Compound	System	Method	Remark	Result
bare a-InGaZnO<sub>4</sub>	surface O atom (bonded to 2 Zn, and to Si of the adsorbate; 0.1 Å above the adsorbate-free surface's top heavy atom) beside reacted SiH2I2 (split into H2ISi (on O) and I (on Zn)), coverage 0.86 per nm²	r2SCAN+rVV10	one small patch, and a learned potential made the glass; other products may be lower	oxygen–zinc bond length 1.96 Å; d(O–Si_ads) 1.63 Å
hydroxylated wurtzite ZnO(0001), with 5.6 bridging OH per nm²	surface O atom (bonded to Zn, and to Hf of the adsorbate; accepting an H bond from O; 0.5 Å above the adsorbate-free surface's top heavy atom) beside the adsorbed product of the step O-H* + Hf(NMe2)4 → O-Hf(NMe2)3* + HNMe2, coverage 0.92 per nm²	r2SCAN+rVV10	the slab has an unscreened polarization field; the product may have lower forms	oxygen–zinc bond length 1.93 Å; d(O–Hf_ads) 1.88 Å; H-bond distance as acceptor, measured to the H on the donor O 1.97 Å